Calculated properties

We ran transition-state theory on optB88-vdW//r2SCAN+rVV10 on the reaction Ru(tmm)(CO)3 → Ru(tmm)(CO)2* + CO (Ru(tmm)(CO)3 = tricarbonyl(trimethylenemethane)ruthenium) at a full inhibitor layer of octylphosphonic acid (bound by OctPO3H2 + OH* → PC8H18O3* + H2O; 4.1 per nm²) on amorphous SiO2 with 4.1 OH per nm² (1.45 nm² cell, gas at 10 Pa) (remark: not checked against measurements; from a constrained structure, not a true saddle; one patch of a glass that a learned potential made; the slab has a lower form; with estimated vibrations) and found that its log10 of the rate constant of the reaction from the adsorbed state in s⁻¹ (250 °C) is -50.5. We ran transition-state theory on optB88-vdW//r2SCAN+rVV10 on the reaction O-H* + HfCp(NMe2)3 → O-Hf(C5H5)(NMe2)2* + HNMe2 (HfCp(NMe2)3 = (cyclopentadienyl)tris(dimethylamido)hafnium) at a full inhibitor layer of benzotriazole (bound by benzotriazole + OH* → C6H4N3* + H2O; 4.2 per nm²) on OH-terminated amorphous HfO$_2$ (6.7 OH nm⁻²) (1.19 nm² slab cell, gas phase at 10 Pa) (remark: not checked against measurements; a surface atom is drawn up, over an unknown barrier; from a constrained structure, not a true saddle; one patch of a glass that a learned potential made; with estimated vibrations) and found that its log10 of the rate constant of the reaction from the adsorbed state in s⁻¹ (250 °C) is -33.8. When the reaction MoOCl3* + H2 → MoHCl3(OH)* on hydroxylated m-ZrO$_2$(-111) with 4.5 nm⁻² bridging OH, after O-H* + MoOCl$_4$ → O-MoOCl$_3$* + HCl (1.33 nm² slab cell, gas phase at 10 Pa) is calculated with transition-state theory on optB88-vdW//r2SCAN+rVV10 (remark: not checked against measurements; with estimated vibrations), the log10 of the rate constant of the reaction from the adsorbed state in s⁻¹ (250 °C) is -8.0. When the reaction [CH3O3S]* + Hf(NMe2)4 → NMe2* + [CH3O3S]Hf(NMe2)3* (Hf(NMe2)4 = tetrakis(dimethylamido)hafnium) at a full inhibitor layer of methanesulfonic acid (bound by MeSO3H → CH3SO3* + ½ H2; 5.4 per nm²) on clean copper (111) surface (1.48 nm² slab cell, gas phase at 10 Pa) is calculated with transition-state theory on optB88-vdW//r2SCAN+rVV10 (remark: not checked against measurements; a lower path may exist; an inhibitor lifts off the surface, over an unknown barrier; from a constrained structure, not a true saddle; includes a rearrangement of the surface; other bonds change too; the reference layer relaxed to a lower form; the top may be a constrained point on the way into the layer; with estimated vibrations), the log10 of the rate constant of the reaction from the adsorbed state in s⁻¹ (250 °C) is 3.1. When the reaction AlH3(NMe3) → AlH2(NMe3)* + H* (AlH3(NMe3) = trihydrido(trimethylamine)aluminium) at a full inhibitor layer of butanethiol (bound by BuSH → C4H9S* + ½ H2; 5.7 per nm²), less one molecule per cell, on clean ruthenium (0001) surface (1.57 nm² slab cell, gas phase at 10 Pa) is calculated with transition-state theory on optB88-vdW//r2SCAN+rVV10 (remark: not checked against measurements; from a constrained structure, not a true saddle; other bonds change too; the top may be a constrained point on the way into the layer; with estimated vibrations), the log10 of the rate constant of the reaction from the adsorbed state in s⁻¹ (250 °C) is 8.5. We ran transition-state theory on optB88-vdW//r2SCAN+rVV10 on the reaction [C4H9S]* + Ru(EtCp)2 → EtCp* + [C4H9S]Ru(EtCp) (Ru(EtCp)2 = bis(ethylcyclopentadienyl)ruthenium) at a full inhibitor layer of butanethiol (bound by BuSH → C4H9S* + ½ H2; 6.5 per nm²), less one molecule per cell, on clean (110)-oriented NiAl surface (0.92 nm² slab cell, gas phase at 10 Pa) (remark: not checked against measurements; a lower path may exist; an inhibitor lifts off the surface, over an unknown barrier; from a constrained structure, not a true saddle; the reference layer relaxed to a lower form; with estimated vibrations) and found that its log10 of the rate constant of the reaction from the adsorbed state in s⁻¹ (250 °C) is -45.2. When the reaction Ru(tmm)(CO)3 → Ru(tmm)(CO)2* + CO (Ru(tmm)(CO)3 = tricarbonyl(trimethylenemethane)ruthenium) at a full inhibitor layer of aniline (bound by aniline → C6H6N* + H*; 2.7 per nm²) on bare noncrystalline Al$_2$O$_3$ (1.11 nm² slab cell, gas phase at 10 Pa) is calculated with transition-state theory on rev-vdW-DF2//r2SCAN+rVV10 (remark: not checked against measurements; an unconfirmed saddle; one patch of a glass that a learned potential made; with estimated vibrations), the log10 of the rate constant of the reaction from the adsorbed state in s⁻¹ (250 °C) is -11.8. We ran transition-state theory on ωB97M-V//r2SCAN+rVV10 on the reaction N-H* + Ru(dmbd)(CO)3 → N-Ru(CO)3(dmbd·H)* (Ru(dmbd)(CO)3 = tricarbonyl(2,3-dimethylbutadiene)ruthenium) on a-Si$_3$N$_4$ with 4.3 F/nm² and 4.3 NH/nm² (1.16 nm² slab cell, gas phase at 10 Pa) (remark: r2SCAN+rVV10 missed its lab check on sticking probabilities; its edge-sharing tetrahedra may be unusually reactive; one patch of a glass that a learned potential made; the slab has a lower form; with estimated vibrations) and found that its log10 of the rate constant of the reaction from the adsorbed state in s⁻¹ (250 °C) is -9.6. When the reaction Mo(CO)6 → Mo(CO)5* + CO* at a full inhibitor layer of benzenethiol (bound by PhSH → C6H5S* + ½ H2; 2.8 per nm²) on clean (100)-oriented TiN surface (1.78 nm² slab cell, gas phase at 10 Pa) is calculated with transition-state theory on rev-vdW-DF2//r2SCAN+rVV10 (remark: not checked against measurements; from a constrained structure, not a true saddle; its electronic state is in doubt; the inhibitors move aside, over an unknown barrier; with estimated vibrations), the log10 of the rate constant of the reaction from the adsorbed state in s⁻¹ (250 °C) is -3.1. When the reaction Si-H* + SiCl4 → Si-Cl* + SiHCl3 on hydrogen-passivated Si$_{0.5}$Ge$_{0.5}$(100)-(2×1) surface with a single H on every dimer atom (1.22 nm² slab cell, gas phase at 10 Pa) is calculated with transition-state theory on rev-vdW-DF2//r2SCAN+rVV10 (remark: this method missed its lab check on sticking probabilities; one random arrangement of the alloy; with estimated vibrations), the log10 of the rate constant of the reaction from the adsorbed state in s⁻¹ (250 °C) is -2.0. We ran transition-state theory on HSE06-D3(BJ)//r2SCAN+rVV10 on the reaction Ru(tmm)(CO)3 → Ru(tmm)(CO)2* + CO (Ru(tmm)(CO)3 = tricarbonyl(trimethylenemethane)ruthenium) at a full inhibitor layer of ethanol (bound by EtOH + OH* → C2H5O* + H2O; 3.4 per nm²) on amorphous MoO$_3$ slab with a surface OH density of 4.1 per nm², modeling the native oxide on molybdenum (1.46 nm² slab cell, gas phase at 10 Pa) (remark: not checked against measurements; from a constrained structure, not a true saddle; one patch of a glass that a learned potential made; with estimated vibrations) and found that its log10 of the rate constant of the reaction from the adsorbed state in s⁻¹ (250 °C) is -5.0. When the reaction HfCl4 → HfCl3* + Cl* at a full inhibitor layer of (dimethylamino)trimethylsilane (bound by SiMe3(NMe2) + H* → SiC3H9* + C2H7N; 2.8 per nm²) on hydroxylated wurtzite ZnO(0001), with 5.6 bridging OH per nm² (1.44 nm² cell, gas at 10 Pa) is calculated with transition-state theory on ωB97M-V//r2SCAN+rVV10 (remark: not checked against measurements; the polar slab has an unscreened field; with estimated vibrations), the log10 of the rate constant of the reaction from the adsorbed state in s⁻¹ (250 °C) is 2.9.